DFT results

trigonal Al2ScN3 (No. 164), C substitutional on N (next to 1 Al and 4 Sc), on 1 of 18 sublattice sites
functional: PBE
remark: doubtful
M_tot per cell: 0.938 μB

(100) tetragonal BiIn surface (No. 129), film thickness 14.7 Å
functional: revPBE
remark: doubtful
electronic DOS in a window of about ±0.2 eV centered on the Fermi energy: 0.464 states/eV per atom

tetragonal PbSn3Se2Te2 (No. 139)
functional: SevenNet-l3i5 (machine-learned potential)
atomic volume: 31 Å^3/atom

(110) cubic AlMoTi2 surface (No. 225), film thickness 4.4 Å
functional: PET-OMAD-S (machine-learned potential)
surface energy per unit area: 2.1 J/m²

(010) orthorhombic WRuO5 surface (No. 38), film thickness 9.8 Å
functional: PBEsol
average nearest-neighbour interatomic distance: 1.866 angstrom
film thickness (nucleus to nucleus): 8.745 angstrom
separation of the closest pair of atoms: 1.791 angstrom

orthorhombic Al3CuNi2 (No. 65), neutral missing Cu atom, 24-atom supercell
functional: PBE
electronic DOS in a window of about ±0.4 eV centered on the Fermi energy: 0.322 states/eV per atom

WSSe, neutral antisite S on the Se sublattice in a sheet, 36-site supercell, all Δμ = 0 relative to the elemental phases
functional: PBE
formation enthalpy: -0.5 eV

ZrGeSi4N8 (Pm)
functional: PBE
hole conductivity effective mass (directional harmonic mean): 1.271 m0

(10-10) hexagonal GaYMg surface (No. 189), film thickness 6.2 Å
functional: PET-OMAD-S (machine-learned potential)
surface energy per unit area: 1.3 J/m²

hexagonal RuMo (No. 187)
functional: PBEsol
electronic DOS in a window of about ±0.2 eV centered on the Fermi energy: 0.892 states/eV per atom
average vF: 5.115 10⁵ m/s

hexagonal MoWTe4 (No. 187), neutral antisite Te on the Mo sublattice, 24-atom supercell
functional: PBE
theoretical energy gap between occupied and unoccupied states: 0.000 eV

orthorhombic RuTiCa2Ba2O8 (No. 38)
functional: r2SCAN
electronic DOS in a window of about ±0.4 eV centered on the Fermi energy: 0.148 states/eV per atom
degree of spin polarisation around EF: -95.42 %
maximum atom-resolved spin moment: 1.081 μB